DFT results

Crystal, Symmetry, Case, Theory, Remark, γ_surf [J/m^2]
(11-20)-oriented Ba4IrCuZn2 surface, P-6m2, t_film = 4.4 Å, DFT-PBEsol, -, 0.5
(100)-oriented V7Rh surface, I4/mmm, t_film = 6.3 Å, DFT-r2SCAN, -, 2.9
(010)-oriented Y2CuAl3 surface, Cm, t_film = 6.6 Å, DFT-r2SCAN, -, 1.4
Ti4NO, I41md, "(100) surface, 10.4 Å film", HISS, doubtful: it includes the strain energy of another functional's geometry, 2.4
TiWCr2N2, P4mm, "(110) surface, 6.2 Å film", HSE12+SOC, doubtful: it includes the strain energy of another functional's geometry, 2.4
(110)-oriented HfNb2CN2 surface, I4mm, t_film = 4.4 Å, HISS, doubtful: it includes the strain energy of another functional's geometry, 1.6
TiNb, P4/nmm, "(001) surface, 12.8 Å film", PET-OMat-S (machine-learned potential), -, 1.4
(100)-oriented V7Mo2 surface, C2/m, t_film = 9.0 Å, SCAN+rVV10, doubtful: it includes the strain energy of another functional's geometry, 3.3